Calculated properties

Formula, Space group, Case, Functional, Remark, Result
Ag3Sb, Pmm2, "neutral Ag vacancy (site 1 of 3), 32-atom cell", revTPSS, -, electronic density of states near the Fermi level (within about 0.4 eV) 0.317 states/eV per atom
HfZrWMo3, "R3m, #160", -, DFT (PBEsol), -, electronic density of states near the Fermi level (within about 0.4 eV) 0.555 states/eV per atom
Ti5NbRu6, I4/mmm, "neutral Ti vacancy (site 1 of 3), 24-atom cell", DFT (PBEsol), doubtful, electronic density of states near the Fermi level (within about 0.4 eV) 0.373 states/eV per atom
fluorite-type Al2Cu, -, "Al_Cu (q = 0) center, calculated in a cell of 24 atoms", vdW-DF-C09, -, electronic density of states near the Fermi level (within about 0.4 eV) 0.279 states/eV per atom
HfZrTiN3, "P3m1, #156", "Ti_Hf (q = 0) center, calculated in a cell of 24 atoms", r2SCAN meta-GGA, -, electronic density of states near the Fermi level (within about 0.4 eV) 0.362 states/eV per atom
Sc4IrCuAl2, "R-3m, #166", "V_Al (q = 0) center, +0.5% biaxial strain in the (0001) plane (cubic {111}), 32-atom supercell", DFT (PBE), -, electronic density of states near the Fermi level (within about 0.4 eV) 0.650 states/eV per atom
V6Bi3Sb, R3m, -, DFT-LDA, -, electronic density of states near the Fermi level (within about 0.4 eV) 0.908 states/eV per atom; V3Sb2–V3Bi2 mixing energy (R-3m endmembers as reference) 15.11 meV/atom
Cd4S3Te, R-3m, -, DFT (PBEsol), doubtful, electronic density of states near the Fermi level (within about 0.4 eV) 0.165 states/eV per atom
Mg3La, Fm-3m, -, DFT (PBE), -, electronic density of states near the Fermi level (within about 0.4 eV) 0.503 states/eV per atom
PtNiGe2, "Pmn21, #31", "(100)-oriented surface, 3.6 Å slab", WC, -, electronic density of states near the Fermi level (within about 0.4 eV) 0.508 states/eV per atom
Si7C, "P-43m, #215", "N_C center, on 1 of 4 sublattice sites", GFN1-xTB (tight binding), -, electronic density of states near the Fermi level (within about 0.4 eV) 0.216 states/eV per atom
ordered W0.5Mo0.5Al5, "P312, #149", "Si_Al center (site 2 of 5), on 1 of 30 sublattice sites", DFT (PBEsol), -, electronic density of states near the Fermi level (within about 0.4 eV) 0.203 states/eV per atom